First-principles data

| compound | space group | system | method | remark | calculated electronic band gap [eV] |
|---|---|---|---|---|---|
| TiCoRhAl | No. 119 | - | DFT-PBEsol | - | 0.00 |
| ThPo$_2$Br$_2$ | No. 12 | - | HSEsol | - | 0.00 |
| (0001)-oriented hexagonal potassium bismuthide surface | No. 194 | 5.4 Å film | DFT-HSE06 | - | 0.67 |
| RhCu4Al5 | - | (110) film, about 9 Å thick ({310} on the underlying cubic axes), with Ni for the outermost Cu | HSEsol | - | 0.00 |
| YScIrZn | No. 216 | - | DFT-HSE06 | - | 0.00 |
| LiYI$_4$ | No. 10 | - | HSE06+D3 | - | 3.20 |
| CaMgTe$_2$O$_8$ | No. 164 | - | DFT-HSE06 | - | 3.98 |
| GaAlSbAs | No. 1 | - | r²SCAN0 | doubtful | 1.57 |
| Pb3CdSeTe3 | Cm | - | BEEF-vdW | - | 0.63 |
| ZrRhCuIn | - | (110)-cut slab, about 9 Å thick, with Ag for the outermost Cu | DFT-HSE06 | - | 0.00 |
| (001)-oriented ZrCrB surface | No. 129 | 20.1 Å film | DFT-r2SCAN | - | 0.00 |
| MnFe2F8 | I-42m | (101) surface, 4.3 Å film | DFT-PBEsol | not the ground state | 0.00 |
| anti-ReO3-type sodium nitride | - | - | vdW-DF3-opt2 | - | 0.00 |
| CsAcS$_2$ | No. 160 | - | DFT-PBEsol | - | 2.72 |
| (110)-oriented GaAlGe surface | No. 216 | 4.4 Å film | DFT (LDA) | - | 0.00 |
| RbAlF2Cl2 | P4/mmm | - | HSE03 | - | 6.22 |
| (110)-oriented ScHfIrCu surface | No. 216 | 11.4 Å film | r²SCAN+D3(BJ) | - | 0.00 |
| Sn$_2$SSe | No. 26 | 2D sheet, 2 layers | r²SCAN+rVV10 | - | 1.12 |
| (100)-oriented Cs$_2$PtF$_4$Cl$_2$ surface | No. 139 | 3.5 Å film | DFT-HSE06 | - | 3.95 |
| (010)-oriented Fe$_4$Co surface | No. 69 | 7.9 Å film | HSEsol | - | 0.00 |
| Ti3AsSe3 | P63/m | (0001) surface, 5.3 Å film | DFT-r2SCAN | - | 0.00 |
| Ta$_8$V | No. 139 | - | DFT-HSE06 | - | 0.00 |
| Mg$_5$Se$_4$Te | No. 87 | - | M06 | - | 2.99 |
| Y2NiZnO6 | R-3 | (11-20) surface, 8.1 Å film | DFT-HSE06 | - | 1.96 |